Relaxed structures from a DFT study of interstitial B at the threading edge (a-type) dislocation in SiC (P63mc)

They can include metastable forms and reference structures, such as a clean host or a free molecule. Learned potentials proposed many of the starting structures, and made any amorphous part.

The defect in the perfect supercell (BC240Si240, charge -3, net moment 0.1 μB), relaxed in r2SCAN:
481
Lattice="15.3883 -15.992 0 15.3883 15.992 0 0 0 10.0766" pbc="T T T"
Si 15.342 -10.536 0.015
Si 7.702 -8.007 0
Si 10.773 -7.99 0
Si 16.928 -7.962 0.004
Si 20.01 -7.969 0.002
Si 23.077 -7.992 -0.001
Si 13.829 -7.947 0.004
Si 6.172 -5.361 -0.001
Si 9.235 -5.328 0
Si 12.303 -5.307 0.002
Si 15.386 -5.31 0.003
Si 18.467 -5.311 0.002
Si 21.545 -5.316 0
Si 4.66 -2.744 0.002
Si 10.769 -2.654 0
Si 13.847 -2.652 0.001
Si 16.926 -2.652 0.001
Si 20.005 -2.653 0.001
Si 23.081 -2.658 -0.001
Si 3.137 -0.17 0.007
Si 12.306 0.008 0
Si 15.386 0.009 0
Si 18.464 0.009 0
Si 21.542 0.007 -0.001
Si 13.845 2.669 -0.001
Si 16.926 2.669 -0.001
Si 20.006 2.668 -0.001
Si 21.547 5.328 -0.001
Si 24.628 5.328 -0.001
Si 10.762 7.987 -0.001
Si 15.356 15.864 0.003
Si 16.862 -13.026 0.085
C 13.856 -13.319 1.881
C 16.936 -13.255 1.942
C 12.315 -10.653 1.889
C 15.381 -10.61 1.902
C 18.469 -10.626 1.888
C 7.702 -8.001 1.889
C 10.775 -7.99 1.889
C 13.845 -7.967 1.894
C 16.927 -7.968 1.894
C 20.007 -7.975 1.89
C 23.078 -7.991 1.888
C 6.165 -5.342 1.889
C 9.237 -5.329 1.889
C 12.309 -5.314 1.891
C 15.387 -5.311 1.891
C 18.466 -5.312 1.89
C 21.543 -5.319 1.889
C 24.615 -5.33 1.888
C 4.634 -2.686 1.891
C 7.7 -2.668 1.888
C 10.773 -2.657 1.889
C 13.849 -2.653 1.889
C 16.927 -2.652 1.889
C 20.005 -2.654 1.889
C 23.08 -2.659 1.888
C 26.153 -2.669 1.888
C 3.091 -0.011 1.885
C 6.159 -0.002 1.881
C 9.232 0.004 1.887
C 12.309 0.007 1.888
C 15.387 0.009 1.889
C 18.465 0.008 1.889
C 21.543 0.006 1.888
C 24.619 0.001 1.888
C 27.692 -0.005 1.885
C 4.615 2.674 1.877
C 7.689 2.668 1.886
C 10.768 2.668 1.887
C 13.847 2.67 1.888
C 16.927 2.67 1.888
C 20.007 2.669 1.888
C 23.087 2.667 1.888
C 26.167 2.665 1.888
C 6.15 5.338 1.887
C 9.226 5.331 1.888
C 12.306 5.33 1.888
C 15.386 5.331 1.887
C 18.467 5.33 1.888
C 21.548 5.329 1.888
C 24.627 5.33 1.889
C 10.764 7.992 1.888
C 13.845 7.992 1.887
C 16.927 7.992 1.887
C 20.009 7.991 1.887
C 12.3 10.65 1.888
C 15.384 10.653 1.885
C 18.47 10.651 1.885
C 13.835 13.306 1.886
C 16.929 13.312 1.877
C 15.394 15.977 1.882
Si 15.401 -14.21 2.487
Si 13.861 -11.542 2.519
Si 16.925 -11.495 2.546
Si 9.241 -8.887 2.52
Si 12.317 -8.878 2.521
Si 15.385 -8.854 2.535
Si 18.466 -8.861 2.523
Si 21.537 -8.878 2.518
Si 7.701 -6.225 2.52
Si 10.775 -6.215 2.521
Si 13.847 -6.201 2.524
Si 16.927 -6.2 2.523
Si 20.004 -6.205 2.521
Si 23.078 -6.215 2.519
Si 6.163 -3.562 2.524
Si 9.235 -3.551 2.519
Si 24.618 -3.551 2.518
Si 12.309 -3.542 2.521
Si 15.388 -3.539 2.521
Si 18.466 -3.54 2.52
Si 21.543 -3.544 2.519
Si 1.543 -0.898 2.499
Si 4.624 -0.898 2.518
Si 7.691 -0.888 2.516
Si 10.768 -0.882 2.519
Si 13.847 -0.879 2.52
Si 16.926 -0.879 2.52
Si 20.005 -0.88 2.519
Si 23.084 -0.883 2.519
Si 26.161 -0.889 2.519
Si 29.236 -0.898 2.506
Si 3.076 1.785 2.496
Si 6.144 1.777 2.512
Si 9.225 1.781 2.517
Si 12.306 1.783 2.518
Si 15.387 1.784 2.518
Si 18.467 1.783 2.518
Si 21.548 1.782 2.518
Si 24.631 1.778 2.517
Si 27.715 1.776 2.515
Si 4.604 4.449 2.516
Si 7.684 4.443 2.517
Si 10.764 4.444 2.518
Si 13.846 4.445 2.518
Si 16.927 4.445 2.518
Si 20.008 4.444 2.518
Si 23.09 4.442 2.519
Si 26.172 4.441 2.519
Si 9.225 7.107 2.518
Si 12.305 7.108 2.518
Si 15.386 7.108 2.517
Si 18.467 7.108 2.518
Si 21.549 7.106 2.518
Si 10.764 9.769 2.519
Si 13.845 9.771 2.517
Si 16.926 9.772 2.516
Si 20.008 9.769 2.518
Si 12.302 12.431 2.519
Si 15.387 12.438 2.513
Si 18.468 12.434 2.513
C 15.4 -14.213 4.39
C 13.859 -11.544 4.416
C 16.925 -11.503 4.414
C 9.24 -8.886 4.414
C 12.316 -8.879 4.417
C 15.386 -8.86 4.425
C 18.465 -8.862 4.417
C 21.537 -8.879 4.414
C 7.702 -6.225 4.414
C 10.776 -6.216 4.415
C 13.848 -6.202 4.417
C 16.926 -6.2 4.417
C 20.003 -6.205 4.415
C 23.076 -6.217 4.414
C 6.165 -3.564 4.415
C 9.237 -3.554 4.414
C 24.615 -3.555 4.413
C 12.31 -3.544 4.415
C 15.387 -3.54 4.415
C 18.464 -3.541 4.415
C 21.54 -3.546 4.413
C 1.547 -0.896 4.393
C 4.629 -0.902 4.402
C 7.696 -0.89 4.412
C 10.771 -0.884 4.414
C 13.848 -0.88 4.414
C 16.925 -0.879 4.414
C 20.003 -0.881 4.414
C 23.081 -0.885 4.413
C 26.157 -0.891 4.414
C 29.224 -0.902 4.387
C 3.086 1.775 4.383
C 6.152 1.776 4.409
C 9.229 1.779 4.412
C 12.307 1.781 4.413
C 15.386 1.782 4.413
C 18.466 1.782 4.413
C 21.546 1.781 4.413
C 24.627 1.778 4.413
C 27.71 1.776 4.413
C 4.609 4.449 4.413
C 7.687 4.444 4.413
C 10.766 4.443 4.413
C 13.846 4.444 4.413
C 16.926 4.444 4.413
C 20.007 4.443 4.413
C 23.088 4.442 4.414
C 26.169 4.442 4.415
C 9.225 7.107 4.413
C 12.305 7.106 4.413
C 15.386 7.106 4.412
C 18.467 7.106 4.413
C 21.548 7.105 4.413
C 10.763 9.768 4.413
C 13.845 9.769 4.412
C 16.927 9.769 4.412
C 20.009 9.768 4.413
C 12.301 12.429 4.412
C 15.388 12.434 4.41
C 18.469 12.432 4.41
Si 13.873 -13.33 5.044
Si 16.946 -13.301 5.004
Si 12.325 -10.662 5.042
Si 18.46 -10.644 5.048
Si 7.702 -8.001 5.038
Si 10.779 -7.996 5.04
Si 13.851 -7.982 5.044
Si 16.925 -7.98 5.045
Si 20.001 -7.984 5.04
Si 23.075 -7.994 5.038
Si 6.162 -5.336 5.038
Si 9.237 -5.33 5.039
Si 12.311 -5.321 5.04
Si 15.387 -5.317 5.041
Si 18.464 -5.318 5.04
Si 21.541 -5.322 5.038
Si 24.616 -5.33 5.037
Si 4.62 -2.67 5.039
Si 7.695 -2.667 5.038
Si 10.77 -2.66 5.038
Si 13.848 -2.656 5.039
Si 16.926 -2.656 5.039
Si 20.004 -2.657 5.038
Si 23.081 -2.661 5.037
Si 26.158 -2.666 5.038
Si 3.086 0 5.02
Si 6.15 -0.003 5.038
Si 9.228 0.002 5.037
Si 12.307 0.006 5.038
Si 15.386 0.007 5.039
Si 18.466 0.007 5.038
Si 21.546 0.005 5.038
Si 24.626 0.001 5.038
Si 27.707 -0.002 5.042
Si 4.603 2.665 5.036
Si 7.684 2.664 5.036
Si 10.765 2.667 5.037
Si 13.845 2.668 5.037
Si 16.927 2.669 5.037
Si 20.008 2.667 5.037
Si 23.091 2.665 5.037
Si 26.176 2.662 5.039
Si 6.144 5.333 5.038
Si 9.223 5.33 5.037
Si 12.305 5.331 5.037
Si 15.386 5.333 5.037
Si 18.467 5.332 5.037
Si 21.55 5.33 5.038
Si 24.632 5.328 5.039
Si 10.764 7.993 5.037
Si 13.845 7.996 5.036
Si 16.927 7.996 5.036
Si 20.008 7.994 5.037
Si 12.304 10.658 5.037
Si 15.387 10.663 5.036
Si 18.468 10.662 5.037
Si 13.846 13.324 5.035
Si 16.929 13.332 5.039
Si 15.381 15.979 5.003
Si 15.391 -10.646 5.06
C 16.98 -13.297 6.846
C 15.348 15.939 6.847
C 13.868 -13.328 6.932
C 12.318 -10.658 6.931
C 15.391 -10.661 6.938
C 18.471 -10.634 6.932
C 7.701 -8.001 6.926
C 10.776 -7.993 6.928
C 13.848 -7.98 6.929
C 16.927 -7.976 6.931
C 20.006 -7.978 6.927
C 23.078 -7.992 6.926
C 6.163 -5.341 6.924
C 9.237 -5.331 6.927
C 12.31 -5.319 6.928
C 15.387 -5.315 6.929
C 18.466 -5.316 6.928
C 21.543 -5.32 6.926
C 24.616 -5.331 6.925
C 4.62 -2.676 6.921
C 7.698 -2.668 6.926
C 10.772 -2.659 6.926
C 13.848 -2.655 6.927
C 16.926 -2.654 6.927
C 20.004 -2.655 6.926
C 23.08 -2.66 6.926
C 26.155 -2.669 6.925
C 3.093 -0.001 6.883
C 6.156 -0.002 6.926
C 9.232 0.003 6.925
C 12.309 0.006 6.926
C 15.388 0.007 6.927
C 18.466 0.007 6.926
C 21.544 0.005 6.926
C 24.621 0.002 6.926
C 27.705 -0.001 6.927
C 4.622 2.671 6.927
C 7.692 2.667 6.924
C 10.769 2.668 6.926
C 13.847 2.669 6.926
C 16.927 2.669 6.926
C 20.007 2.668 6.926
C 23.087 2.667 6.926
C 26.17 2.665 6.926
C 6.152 5.338 6.927
C 9.228 5.331 6.925
C 12.307 5.33 6.926
C 15.387 5.33 6.925
C 18.468 5.33 6.925
C 21.548 5.329 6.926
C 24.629 5.329 6.926
C 10.764 7.991 6.925
C 13.846 7.991 6.925
C 16.927 7.991 6.925
C 20.009 7.991 6.926
C 12.301 10.649 6.923
C 15.386 10.653 6.924
C 18.47 10.652 6.925
C 13.839 13.307 6.919
C 16.931 13.318 6.928
Si 18.458 -12.428 7.542
Si 1.463 0.854 7.497
Si 4.593 0.884 7.545
Si 15.436 -12.497 7.606
Si 12.335 -12.443 7.561
Si 10.782 -9.774 7.559
Si 13.86 -9.765 7.562
Si 16.919 -9.764 7.561
Si 20.002 -9.757 7.559
Si 9.237 -7.108 7.558
Si 12.312 -7.096 7.56
Si 15.387 -7.094 7.56
Si 18.465 -7.094 7.56
Si 21.542 -7.096 7.559
Si 4.622 -4.448 7.555
Si 7.696 -4.444 7.556
Si 10.771 -4.435 7.558
Si 13.848 -4.431 7.559
Si 16.927 -4.431 7.559
Si 20.005 -4.432 7.558
Si 23.082 -4.436 7.557
Si 26.157 -4.444 7.556
Si 3.072 -1.765 7.572
Si 6.149 -1.781 7.554
Si 9.23 -1.773 7.557
Si 12.308 -1.769 7.558
Si 15.387 -1.767 7.559
Si 18.466 -1.768 7.559
Si 21.545 -1.77 7.558
Si 24.623 -1.773 7.556
Si 27.703 -1.777 7.554
Si 7.685 0.888 7.554
Si 10.767 0.891 7.556
Si 13.847 0.893 7.556
Si 16.927 0.893 7.557
Si 20.007 0.892 7.556
Si 23.088 0.89 7.557
Si 26.174 0.884 7.555
Si 29.292 0.889 7.57
Si 6.146 3.555 7.556
Si 9.225 3.554 7.556
Si 12.306 3.556 7.557
Si 15.386 3.556 7.557
Si 18.468 3.556 7.557
Si 21.549 3.554 7.558
Si 24.635 3.551 7.558
Si 7.687 6.221 7.557
Si 10.765 6.216 7.556
Si 13.846 6.217 7.556
Si 16.927 6.218 7.556
Si 20.009 6.216 7.556
Si 23.091 6.214 7.557
Si 9.228 8.885 7.557
Si 12.303 8.878 7.557
Si 15.386 8.882 7.556
Si 18.468 8.881 7.556
Si 21.55 8.878 7.557
Si 13.84 11.541 7.553
Si 16.929 11.547 7.558
Si 15.389 14.208 7.559
B 16.355 -14.509 9.244
C 1.609 0.138 9.258
C 18.484 -12.358 9.448
C 4.646 -4.505 9.449
C 27.68 -1.797 9.45
C 4.597 0.873 9.446
C 7.69 0.889 9.449
C 26.144 0.89 9.45
C 6.143 3.556 9.45
C 15.384 8.866 9.45
C 13.822 11.493 9.447
C 16.925 11.512 9.449
C 15.314 14.084 9.447
C 12.313 -12.435 9.454
C 15.3 -12.228 9.478
C 10.769 -9.766 9.454
C 13.807 -9.688 9.454
C 16.926 -9.72 9.458
C 20.018 -9.73 9.452
C 9.233 -7.105 9.453
C 12.294 -7.07 9.454
C 15.383 -7.077 9.456
C 18.47 -7.078 9.455
C 21.548 -7.087 9.453
C 26.15 -4.452 9.451
C 7.699 -4.447 9.452
C 10.767 -4.426 9.452
C 13.845 -4.423 9.454
C 16.926 -4.423 9.454
C 20.006 -4.426 9.453
C 23.081 -4.433 9.451
C 3.16 -1.933 9.455
C 6.166 -1.79 9.451
C 9.235 -1.771 9.451
C 12.309 -1.766 9.453
C 15.387 -1.765 9.453
C 18.465 -1.765 9.453
C 21.541 -1.768 9.452
C 24.614 -1.774 9.451
C 10.768 0.893 9.451
C 13.846 0.895 9.452
C 16.924 0.895 9.452
C 20.002 0.894 9.451
C 23.076 0.891 9.451
C 29.205 0.854 9.455
C 9.225 3.554 9.451
C 12.305 3.554 9.451
C 15.386 3.555 9.452
C 18.465 3.554 9.451
C 21.545 3.553 9.452
C 24.623 3.554 9.452
C 7.69 6.223 9.452
C 10.763 6.212 9.451
C 13.844 6.212 9.451
C 16.926 6.212 9.45
C 20.007 6.212 9.451
C 23.087 6.212 9.452
C 9.227 8.883 9.452
C 12.297 8.862 9.45
C 18.468 8.866 9.45
C 21.555 8.861 9.451
Si 13.886 -13.324 10.068
Si 12.316 -10.653 10.075
Si 18.476 -10.607 10.074
Si 24.615 -5.331 10.075
Si 7.699 -2.666 10.074
Si 26.152 -2.671 10.074
Si 6.145 -0.002 10.068
Si 9.226 0.006 10.075
Si 24.619 0.005 10.075
Si 27.677 -0.014 10.073
Si 4.583 2.664 10.067
Si 7.678 2.667 10.073
Si 10.764 2.668 10.075
Si 23.088 2.666 10.075
Si 26.17 2.666 10.073
Si 6.145 5.336 10.074
Si 9.223 5.329 10.075
Si 12.304 5.329 10.075
Si 15.385 5.33 10.075
Si 18.466 5.329 10.075
Si 13.843 7.988 10.074
Si 16.926 7.988 10.074
Si 20.009 7.987 10.075
Si 12.294 10.636 10.075
Si 15.382 10.644 10.071
Si 18.469 10.644 10.072
Si 13.806 13.261 10.074
Si 16.927 13.301 10.06

The defect in the perfect supercell (BC240Si240, charge -1), relaxed in r2SCAN:
481
Lattice="15.3883 -15.992 0 15.3883 15.992 0 0 0 10.0766" pbc="T T T"
Si 15.38 -15.972 0.023
Si 13.841 -13.31 0.02
Si 16.925 -13.316 0.02
Si 12.304 -10.651 0.005
Si 15.385 -10.654 0.008
Si 18.466 -10.653 0.007
Si 10.765 -7.99 -0.001
Si 13.846 -7.991 0.002
Si 16.926 -7.991 0.003
Si 20.007 -7.99 0.002
Si 15.387 -5.329 0
Si 18.467 -5.328 0
Si 4.615 -2.652 -0.001
Si 3.081 0.021 0.023
Si 6.156 0.009 0.007
Si 9.232 0.001 0.001
Si 24.622 0.003 0
Si 27.693 0.011 0.007
Si 4.621 2.681 0.011
Si 7.696 2.671 0.003
Si 26.157 2.672 0.003
Si 6.16 5.34 0.003
C 15.383 10.624 1.831
C 18.459 10.645 1.848
C 15.392 -15.976 1.911
C 13.845 -13.31 1.904
C 16.924 -13.312 1.909
C 12.306 -10.65 1.893
C 15.385 -10.649 1.897
C 18.466 -10.649 1.896
C 10.767 -7.99 1.887
C 13.846 -7.988 1.891
C 16.926 -7.988 1.891
C 20.006 -7.988 1.89
C 23.084 -7.991 1.886
C 6.151 -5.331 1.878
C 9.228 -5.328 1.885
C 12.308 -5.327 1.887
C 15.387 -5.327 1.889
C 18.466 -5.327 1.888
C 21.545 -5.327 1.887
C 24.622 -5.329 1.884
C 4.619 -2.661 1.888
C 7.692 -2.664 1.888
C 10.77 -2.665 1.887
C 13.848 -2.666 1.887
C 16.927 -2.666 1.887
C 20.006 -2.665 1.887
C 23.084 -2.664 1.887
C 26.161 -2.665 1.887
C 3.08 0.02 1.911
C 6.155 0.005 1.896
C 9.232 -0.001 1.889
C 12.309 -0.004 1.886
C 15.388 -0.005 1.885
C 18.466 -0.004 1.885
C 21.544 -0.002 1.886
C 24.622 0.001 1.889
C 27.695 0.005 1.89
C 4.622 2.682 1.897
C 7.695 2.669 1.892
C 10.77 2.66 1.886
C 13.848 2.656 1.883
C 16.927 2.656 1.882
C 20.005 2.659 1.883
C 23.082 2.664 1.887
C 26.157 2.671 1.891
C 6.159 5.341 1.891
C 9.233 5.331 1.887
C 12.307 5.317 1.88
C 15.386 5.315 1.878
C 18.465 5.318 1.878
C 21.542 5.325 1.882
C 24.618 5.334 1.887
C 10.771 7.992 1.882
C 13.844 7.971 1.869
C 16.924 7.975 1.869
C 20.002 7.984 1.872
C 23.078 7.996 1.883
C 12.31 10.657 1.878
C 13.839 13.326 1.882
C 16.915 13.324 1.913
Si 13.845 -11.538 2.532
Si 16.924 -11.539 2.534
Si 9.229 -8.882 2.517
Si 12.306 -8.876 2.522
Si 15.386 -8.877 2.524
Si 18.466 -8.876 2.524
Si 21.546 -8.876 2.521
Si 7.689 -6.218 2.513
Si 10.767 -6.215 2.518
Si 13.847 -6.214 2.52
Si 16.927 -6.214 2.521
Si 20.006 -6.214 2.52
Si 23.086 -6.214 2.517
Si 6.15 -3.553 2.518
Si 9.228 -3.552 2.518
Si 12.308 -3.552 2.518
Si 15.387 -3.552 2.519
Si 18.467 -3.552 2.518
Si 21.547 -3.551 2.518
Si 24.626 -3.551 2.518
Si 4.609 -0.879 2.534
Si 7.69 -0.886 2.523
Si 10.769 -0.889 2.519
Si 13.848 -0.89 2.517
Si 16.928 -0.89 2.517
Si 20.007 -0.889 2.517
Si 23.086 -0.888 2.518
Si 26.166 -0.887 2.523
Si 29.244 -0.879 2.526
Si 3.081 1.799 2.539
Si 6.153 1.784 2.526
Si 9.23 1.776 2.52
Si 12.308 1.772 2.517
Si 15.387 1.771 2.515
Si 18.467 1.772 2.515
Si 21.546 1.774 2.517
Si 24.624 1.777 2.521
Si 27.7 1.783 2.527
Si 7.693 4.446 2.521
Si 10.768 4.435 2.516
Si 13.846 4.432 2.512
Si 16.926 4.432 2.511
Si 20.005 4.435 2.512
Si 23.083 4.44 2.516
Si 26.159 4.447 2.522
Si 4.619 4.457 2.527
Si 9.232 7.108 2.516
Si 12.304 7.092 2.509
Si 15.384 7.091 2.505
Si 18.464 7.095 2.505
Si 21.542 7.101 2.51
Si 13.84 9.746 2.494
Si 10.773 9.772 2.513
Si 16.921 9.754 2.486
Si 20.001 9.762 2.494
Si 12.313 12.437 2.527
Si 15.358 12.389 2.467
Si 18.471 12.419 2.479
Si 15.381 -14.203 2.561
Si 1.543 -0.867 2.573
C 15.247 12.191 4.315
C 15.359 -14.173 4.445
C 13.837 -11.519 4.424
C 16.925 -11.527 4.426
C 9.231 -8.882 4.411
C 12.304 -8.869 4.416
C 15.386 -8.869 4.418
C 18.466 -8.869 4.418
C 21.547 -8.869 4.415
C 7.695 -6.22 4.407
C 10.769 -6.212 4.412
C 13.847 -6.211 4.415
C 16.926 -6.21 4.415
C 20.005 -6.211 4.414
C 23.082 -6.214 4.411
C 6.15 -3.555 4.412
C 9.231 -3.552 4.412
C 12.309 -3.551 4.413
C 15.388 -3.551 4.413
C 18.467 -3.55 4.413
C 21.545 -3.551 4.412
C 24.624 -3.552 4.412
C 4.625 -0.878 4.429
C 7.698 -0.887 4.417
C 10.772 -0.889 4.413
C 13.849 -0.89 4.412
C 16.928 -0.89 4.411
C 20.006 -0.889 4.412
C 23.084 -0.888 4.413
C 26.161 -0.887 4.417
C 29.234 -0.874 4.401
C 3.107 1.85 4.426
C 6.158 1.787 4.421
C 9.23 1.773 4.415
C 12.308 1.77 4.411
C 15.387 1.77 4.409
C 18.467 1.771 4.409
C 21.545 1.773 4.411
C 24.622 1.777 4.415
C 27.695 1.789 4.421
C 7.693 4.447 4.416
C 10.762 4.427 4.41
C 13.844 4.427 4.407
C 16.927 4.428 4.405
C 20.007 4.431 4.407
C 23.085 4.437 4.411
C 4.627 4.476 4.42
C 26.157 4.45 4.416
C 9.228 7.106 4.411
C 12.287 7.068 4.403
C 15.38 7.079 4.4
C 18.47 7.084 4.4
C 21.551 7.09 4.405
C 13.791 9.675 4.387
C 16.924 9.726 4.389
C 20.028 9.727 4.39
C 10.763 9.766 4.407
C 18.529 12.338 4.355
C 12.322 12.437 4.417
C 1.605 -0.654 4.463
Si 12.304 -10.644 5.043
Si 15.384 -10.647 5.045
Si 18.465 -10.647 5.045
Si 10.767 -7.988 5.037
Si 13.846 -7.987 5.04
Si 16.926 -7.987 5.041
Si 20.006 -7.987 5.04
Si 23.084 -7.988 5.036
Si 6.154 -5.335 5.029
Si 9.229 -5.328 5.035
Si 12.308 -5.327 5.037
Si 15.387 -5.326 5.038
Si 18.466 -5.326 5.038
Si 21.545 -5.326 5.037
Si 24.622 -5.328 5.033
Si 4.606 -2.659 5.043
Si 7.691 -2.665 5.037
Si 10.769 -2.665 5.037
Si 13.848 -2.665 5.037
Si 16.928 -2.665 5.036
Si 20.007 -2.665 5.036
Si 23.088 -2.664 5.036
Si 26.175 -2.668 5.035
Si 6.162 0.006 5.047
Si 9.232 -0.002 5.039
Si 12.309 -0.004 5.036
Si 15.388 -0.004 5.035
Si 18.468 -0.004 5.035
Si 21.547 -0.002 5.036
Si 24.627 -0.001 5.038
Si 27.708 0.005 5.037
Si 4.631 2.707 5.049
Si 7.695 2.67 5.041
Si 10.767 2.657 5.036
Si 13.847 2.655 5.033
Si 16.927 2.656 5.032
Si 20.007 2.658 5.033
Si 23.085 2.661 5.036
Si 26.161 2.67 5.041
Si 6.161 5.349 5.041
Si 9.231 5.33 5.036
Si 12.298 5.307 5.032
Si 15.385 5.311 5.028
Si 18.467 5.314 5.029
Si 21.547 5.319 5.032
Si 24.62 5.333 5.037
Si 13.82 7.938 5.026
Si 10.767 7.99 5.031
Si 16.926 7.961 5.021
Si 20.014 7.967 5.026
Si 23.081 7.994 5.032
Si 15.315 10.516 5.011
Si 18.5 10.58 5.02
Si 12.306 10.655 5.025
Si 16.863 12.732 4.963
Si 13.915 13.342 5.035
Si 13.842 -13.3 5.05
Si 16.913 -13.313 5.051
Si 3.134 0.096 5.075
Si 15.381 15.977 5.122
C 16.407 14.306 5.443
B 16.943 13.486 6.822
C 13.827 -13.28 6.941
C 16.93 -13.297 6.941
C 12.299 -10.639 6.932
C 15.385 -10.644 6.935
C 18.469 -10.644 6.934
C 10.765 -7.986 6.926
C 13.846 -7.986 6.929
C 16.926 -7.986 6.93
C 20.007 -7.986 6.928
C 23.086 -7.989 6.925
C 6.154 -5.333 6.917
C 9.23 -5.327 6.923
C 12.308 -5.326 6.926
C 15.387 -5.326 6.927
C 18.466 -5.326 6.927
C 21.545 -5.326 6.925
C 24.622 -5.328 6.923
C 4.662 -2.657 6.924
C 7.71 -2.662 6.925
C 10.776 -2.664 6.925
C 13.85 -2.665 6.925
C 16.928 -2.665 6.925
C 20.006 -2.664 6.925
C 23.082 -2.663 6.925
C 26.155 -2.661 6.924
C 6.166 0.015 6.935
C 9.236 0.002 6.928
C 12.311 -0.003 6.925
C 15.389 -0.004 6.923
C 18.466 -0.004 6.923
C 21.544 -0.001 6.924
C 24.619 0.003 6.926
C 27.696 0.019 6.931
C 4.633 2.699 6.938
C 7.699 2.674 6.93
C 10.771 2.66 6.925
C 13.848 2.657 6.922
C 16.927 2.656 6.921
C 20.005 2.659 6.922
C 23.081 2.665 6.925
C 26.154 2.677 6.931
C 6.163 5.348 6.93
C 9.234 5.332 6.925
C 12.305 5.316 6.921
C 15.386 5.316 6.917
C 18.465 5.318 6.917
C 21.543 5.324 6.921
C 24.616 5.336 6.926
C 10.771 7.992 6.92
C 13.838 7.967 6.914
C 16.924 7.977 6.909
C 20.006 7.981 6.914
C 23.079 7.996 6.921
C 15.356 10.614 6.899
C 18.477 10.636 6.903
C 12.307 10.657 6.915
C 13.835 13.337 6.919
C 15.344 -15.877 7.008
C 3.112 0.064 6.958
Si 16.907 11.57 7.447
Si 4.613 -4.436 7.543
Si 27.696 -1.767 7.548
Si 13.844 6.201 7.549
Si 16.925 6.206 7.545
Si 20.004 6.21 7.548
Si 12.312 8.881 7.546
Si 15.378 8.859 7.541
Si 18.463 8.872 7.541
Si 21.538 8.883 7.548
Si 13.847 11.558 7.538
Si 15.342 14.295 7.548
Si 12.298 -12.413 7.566
Si 15.383 -12.423 7.568
Si 18.468 -12.421 7.567
Si 10.764 -9.761 7.559
Si 13.845 -9.763 7.562
Si 16.926 -9.763 7.563
Si 20.008 -9.762 7.562
Si 9.226 -7.103 7.554
Si 12.306 -7.102 7.558
Si 15.386 -7.102 7.56
Si 18.466 -7.102 7.559
Si 21.547 -7.102 7.557
Si 7.691 -4.439 7.552
Si 10.769 -4.44 7.556
Si 13.848 -4.441 7.557
Si 16.927 -4.441 7.557
Si 20.007 -4.44 7.557
Si 23.086 -4.439 7.555
Si 26.164 -4.438 7.55
Si 6.176 -1.768 7.555
Si 9.239 -1.775 7.557
Si 12.312 -1.778 7.556
Si 15.389 -1.779 7.556
Si 18.467 -1.779 7.556
Si 21.546 -1.777 7.556
Si 24.623 -1.775 7.555
Si 3.149 -1.729 7.572
Si 1.534 0.92 7.585
Si 4.633 0.925 7.578
Si 7.699 0.896 7.562
Si 10.772 0.886 7.557
Si 13.849 0.883 7.555
Si 16.928 0.883 7.554
Si 20.006 0.884 7.554
Si 23.083 0.888 7.556
Si 26.158 0.896 7.558
Si 29.213 0.948 7.592
Si 12.309 3.545 7.554
Si 15.387 3.543 7.551
Si 18.466 3.545 7.551
Si 21.543 3.549 7.554
Si 6.164 3.573 7.565
Si 9.236 3.556 7.558
Si 24.618 3.558 7.558
Si 7.699 6.228 7.558
Si 10.773 6.217 7.553
Si 23.078 6.22 7.553
Si 9.237 8.889 7.553
C 9.226 -7.103 9.449
C 4.612 -4.434 9.439
C 7.689 -4.439 9.447
C 23.084 -4.44 9.45
C 26.162 -4.439 9.446
C 27.692 -1.766 9.447
C 13.85 0.882 9.449
C 16.927 0.882 9.448
C 20.004 0.884 9.449
C 12.311 3.546 9.448
C 15.388 3.543 9.445
C 18.465 3.545 9.445
C 21.541 3.551 9.448
C 10.774 6.218 9.448
C 13.848 6.205 9.442
C 16.925 6.206 9.439
C 20.001 6.213 9.443
C 23.076 6.221 9.448
C 9.236 8.887 9.448
C 12.312 8.882 9.442
C 15.386 8.867 9.428
C 18.459 8.878 9.432
C 21.537 8.885 9.443
C 13.847 11.556 9.434
C 16.918 11.574 9.393
C 12.3 -12.421 9.461
C 15.385 -12.426 9.466
C 18.468 -12.425 9.464
C 10.764 -9.764 9.454
C 13.845 -9.764 9.457
C 16.926 -9.764 9.459
C 20.007 -9.764 9.457
C 12.306 -7.103 9.453
C 15.386 -7.103 9.454
C 18.466 -7.103 9.454
C 21.546 -7.103 9.452
C 10.768 -4.44 9.451
C 13.847 -4.441 9.452
C 16.927 -4.441 9.452
C 20.006 -4.441 9.451
C 3.092 -1.75 9.477
C 6.16 -1.768 9.452
C 9.234 -1.775 9.452
C 12.31 -1.779 9.451
C 15.388 -1.78 9.45
C 18.466 -1.779 9.45
C 21.544 -1.777 9.45
C 24.62 -1.774 9.451
C 1.543 0.906 9.48
C 4.628 0.909 9.47
C 7.699 0.895 9.457
C 10.773 0.886 9.452
C 23.08 0.889 9.451
C 26.152 0.898 9.453
C 29.218 0.917 9.483
C 6.163 3.567 9.459
C 9.237 3.556 9.453
C 24.615 3.559 9.453
C 7.699 6.226 9.453
C 15.361 14.25 9.474
Si 15.389 10.657 10.025
Si 18.45 10.668 10.033
Si 6.146 -5.326 10.065
Si 9.226 -5.327 10.072
Si 12.306 -5.328 10.075
Si 21.547 -5.327 10.075
Si 24.626 -5.327 10.072
Si 7.691 -2.661 10.075
Si 10.769 -2.665 10.075
Si 13.848 -2.666 10.075
Si 16.927 -2.666 10.075
Si 20.007 -2.665 10.075
Si 23.086 -2.663 10.074
Si 26.164 -2.66 10.073
Si 12.31 -0.003 10.074
Si 15.388 -0.004 10.073
Si 18.467 -0.004 10.073
Si 21.545 -0.001 10.074
Si 10.771 2.662 10.075
Si 13.849 2.658 10.071
Si 16.927 2.658 10.07
Si 20.005 2.661 10.071
Si 23.081 2.665 10.075
Si 9.235 5.333 10.075
Si 12.31 5.323 10.069
Si 15.387 5.32 10.066
Si 18.464 5.322 10.066
Si 21.54 5.328 10.07
Si 24.616 5.335 10.075
Si 7.699 8.002 10.075
Si 10.775 7.997 10.069
Si 13.848 7.985 10.059
Si 16.923 7.986 10.057
Si 19.997 7.993 10.061
Si 23.075 7.999 10.07
Si 12.315 10.665 10.065
Si 13.846 13.342 10.071
Si 16.911 13.355 10.057
